Computed values

Formula & System & Theory & Remark & Result \\
\hline
wurtzite AlN with Y on 33.3% of the cation sites & (0001) film at +1% biaxial strain, one quasi-random Al32Y16N48 cell, single domain & r2SCAN+rVV10 & not checked against measurements & elastic stiffness constant C11 250 GPa; elastic stiffness constant C12 128 GPa; elastic stiffness constant C13 117 GPa; elastic stiffness constant C33 218 GPa; elastic stiffness constant C44 83 GPa \\
polar orthorhombic (Pca21) Hf0.5Zr0.5O2 with C on 6.25% of the cation sites & stress-free, one quasi-random Hf15Zr15C2O64 cell, single domain, axis 1 the long one and 3 along the polarization as counted from fluorite & r²SCAN & not checked against measurements & elastic stiffness constant C11 330 GPa; elastic stiffness constant C22 361 GPa; elastic stiffness constant C33 372 GPa; elastic stiffness constant C23 123 GPa; elastic stiffness constant C13 105 GPa; elastic stiffness constant C12 122 GPa \\
wurtzite polymorph of AlN & (0001)-oriented film, ε = -1% (biaxial), monodomain & r²SCAN & not checked against measurements & elastic stiffness constant C11 427 GPa; elastic stiffness constant C12 153 GPa; elastic stiffness constant C13 106 GPa; elastic stiffness constant C33 413 GPa; elastic stiffness constant C44 119 GPa \\
wurtzite-structure Al₀.₆₇Sc₀.₃₃N with 16.7% of its cation sites occupied by La & (0001) thin film under +3% biaxial strain, one quasirandom Al₂₄Sc₁₆La₈N₄₈ supercell, monodomain state & r2SCAN+rVV10 & not checked against measurements & elastic stiffness constant C11 195 GPa; elastic stiffness constant C12 112 GPa; elastic stiffness constant C13 109 GPa; elastic stiffness constant C33 168 GPa; elastic stiffness constant C44 86 GPa \\